DFT results

Within DFT-HSE06, ZnPtAs (F-43m, #216) is found to have a bulk modulus of 131 GPa. Al6P5As (P3m1, #156) (at 1.5 GPa) was studied in HSE03, where its calculated band gap equals 1.76 eV. Within DFT-PBEsol, BaCa4O5 (C2/m, #12) is found to have a formation energy of -2.89 eV/atom. orthorhombic LaGaO3 (Pnma, #62) (biaxial ε∥ = -0.75%, (001) plane) was studied in DFT-r2SCAN, where its lowest optical phonon at the zone centre (negative if imaginary) equals 54.53 cm⁻¹, its mean electronic relative permittivity equals 4.637 and its long-wavelength refractive index (mean over directions) equals 2.153.